Calculated properties

* rock-salt TaC, Al_Ta defect, 1-in-16 replacement: PET-OMAD-S (machine-learned potential) substitutional energy 1.65 eV
* Ba₄PdZn₃ [Pmm2, #25], In_Zn defect (site 3 of 3), 1-in-12 replacement: r²SCAN+SOC (remark: doubtful: it includes the strain energy of another functional's geometry) substitutional energy -0.69 eV
* Ir2Zn2Ga [P4/mbm], Al substituting for Zn, 1 in 12: PET-OMAD-S (machine-learned potential) substitutional energy -1.06 eV
* CaRhP [P2₁3, #198], C_P defect, 1-in-8 replacement: r²SCAN+SOC (remark: doubtful: it includes the strain energy of another functional's geometry) substitutional energy 2.62 eV
* In₅AlPSb₅ [P1, #1], Ga_In defect (site 2 of 5), 1-in-20 replacement: OFR2 (remark: doubtful: it includes the strain energy of another functional's geometry) substitutional energy 0.21 eV
* WGe₂ [I4/mmm, #139], Li_Ge defect, 1-in-18 replacement: DFT-PBEsol substitutional energy 0.12 eV
* CaScZn₄ [F4̄3m, #216], Hf_Sc defect, 1-in-4 replacement: DFT-PBEsol substitutional energy 0.84 eV
* hexagonal GaTe [P6₃/mmc, #194], P_Te defect, 1-in-16 replacement: MACE-MPA-0 (machine-learned potential) (remark: doubtful: it includes the strain energy of another functional's geometry) substitutional energy 0.63 eV
* NaCl-type GaN, Br_N defect, 1-in-27 replacement: SCAN+rVV10 (remark: doubtful: it includes the strain energy of another functional's geometry) substitutional energy 5.35 eV
* TaPt12In3 [P4/mmm], Zn substituting for In (site 1 of 2), 1 in 6: DFT-PBEsol substitutional energy 0.31 eV
* Cu₆Zn₃Sn₃S₈Se₄ [Cm, #8], Ga_Zn defect (site 1 of 3), 1-in-6 replacement: DFT-r2SCAN substitutional energy 0.77 eV
* Ti2Rh [I4/mmm], Zn substituting for Rh, 1 in 9: TM (remark: doubtful: it includes the strain energy of another functional's geometry) substitutional energy 1.58 eV